Calculations on Na2H4ScO4Cl [#129] with MACE-MPA-0+D3(BJ) (machine-learned potential) yield a K0 of 29 GPa.
With rev-vdW-DF2, we obtain for S [#15] ((100) in-plane biaxial strain of -1.5%) a CBM effective mass of 0.65 m₀.
With rev-vdW-DF2, we obtain for In2Zn2O5 [P-3m1] a CBM effective mass of 0.18 m₀.
Calculations on Hf2CrSi2 [#12] with SOGGA yield a DOS near EF (about ±0.2 eV) of 0.637 states/eV per atom, a spin polarisation of the electronic states near the Fermi level of 17.05 % and a largest local magnetic moment (spin contribution) of 0.771 Bohr magnetons.
With DFT (PBEsol), we obtain for Ba2YAgO4 [#123] a CBM effective mass of 1.24 m₀.
With HSE06 hybrid DFT, we obtain for CuZn2AlTe4 [#39] a calculated energy band gap of 1.82 eV.
Calculations on SrAg2S2 [P-3m1] with DFT (PBEsol) (remark: without LO-TO splitting) yield an ω_max(Γ) of 260 cm⁻¹.
With AM05, we obtain for ordered PtSe0.5S0.5 [#123] a DOS near EF (about ±0.2 eV) of 0.493 states/eV per atom and a mean carrier speed at the Fermi energy of 10.75 10⁵ m/s.
Calculations on Hf2TaS5Te [#156] ((0001) in-plane biaxial strain of +1.6%) with rMS-RPBEl yield a calculated energy band gap of 0.00 eV.
With r2SCAN meta-GGA, we obtain for K4ThO4 [#12] a shear modulus (VRH average) of 16.76 GPa, a Hill Young's modulus EH of 42.64 GPa, a Poisson's ratio (Voigt–Reuss–Hill average) of 0.272, a polycrystalline longitudinal sound velocity of 3.657 km s⁻¹ and a vt (polycrystal) of 2.046 km s⁻¹.
Calculations on Ta7Co6 [#166] ((0001) in-plane biaxial strain of -1%) with DFT (PBEsol) yield a V/N of 13.7 Å^3/atom.
Calculations on YbSe [#221] (with the lattice vectors of PuSe) with optB86b-vdW (remark: 4f levels left out) yield a calculated smallest valence-to-conduction band gap at the same k-point of 0.355 eV.
Calculations on WNb2Pt [#38] (with the lattice vectors of WMo2Pt) with HSE06 hybrid DFT (remark: doubtful: a control may not isolate what it is meant to, or may not be quite as described) yield a DOS near EF (about ±0.2 eV) of 0.609 states/eV per atom.
With DFT (PBEsol), we obtain for Ag3Cu3Al [#160] a V/N of 14.3 Å^3/atom.
With r²SCAN-L, we obtain for LuCoPb [#194] (remark: doubtful: it includes the strain energy of another functional's geometry) an E_f of -0.10 eV atom⁻¹.
Calculations on Ir7In [#225] with HSE06 hybrid DFT (remark: doubtful) yield a DOS near EF (about ±0.2 eV) of 0.423 states/eV per atom.
With DFT-LDA, we obtain for Fe6CoPt2Ni [P4mm] a DOS near EF (about ±0.2 eV) of 0.907 states/eV per atom, a spin polarisation of the electronic states near the Fermi level of -40.79 % and a largest local magnetic moment (spin contribution) of 2.852 Bohr magnetons.
With SCAN, we obtain for Sn3Pb3Se2Te4 [Cm] (remark: doubtful: it includes the strain energy of another functional's geometry) an E_f of -0.36 eV atom⁻¹.
Calculations on Ag12Sn2BiAs [#139] with MACE-MPA-0 (machine-learned potential) yield an E_f of 0.03 eV atom⁻¹.
With rev-vdW-DF2, we obtain for MoS3 [#62] ((001)-plane biaxial strain: +2.4%, cell clamped out of plane) an orientationally averaged effective hole mass (harmonic average) of 1.188 m₀, a strain energy of 4.717 meV atom⁻¹ and an average of the two in-plane principal stresses (tension taken as positive) of 1.454 GPa.
Calculations on Cd3MgS2Te2 [#160] with WC yield an E_f of -0.58 eV atom⁻¹.
With DFT (PBEsol), we obtain for Sc3CoIn2 [P4/mmm] (at 15 GPa) (remark: doubtful) a largest local magnetic moment (spin contribution) of 0.475 Bohr magnetons.
Calculations on Hf4TiS4Se6 [#156] with DFT-LDA yield a calculated energy band gap of 0.00 eV.
With DFT-LDA, we obtain for Zn4SSe2Te [#25] (under 4 GPa) a calculated energy band gap of 1.17 eV.
Calculations on Ga5N3As2 [#160] with r2SCAN meta-GGA yield an E_f of -0.23 eV atom⁻¹.
With PBEsol+D3(BJ), we obtain for GaAl4Sb2As3 [#119] an orientationally averaged effective hole mass (harmonic average) of 0.190 m₀.
With r2SCAN meta-GGA, we obtain for Cd2Sn2SiO8 [C2/m] (at 2.5 GPa) a calculated smallest valence-to-conduction band gap at the same k-point of 1.632 eV.
With DFT (PBEsol), we obtain for BaRh2Sn [#59] an E_f of -0.40 eV atom⁻¹.
Calculations on Hg3BiI3 [Pm] with WC yield a calculated energy band gap of 0.00 eV.
Calculations on Nb2WAl12 [#8] with DFT (PBEsol) yield a V/N of 16.5 Å^3/atom.
Calculations on MoNi3 [Pmmn] with DFT (PBEsol) yield an optical reflectivity at a wavelength of 589 nm of 65.37 %, a refractive index at 589 nm of 4.946, an extinction coefficient k at 589 nm of 4.666 and a refractive index at 193 nm of 0.990.
Calculations on ScInGaTiO6 [#146] with PBEsol+SOC yield a magnetic moment per atom of 0.09 μ_B/atom.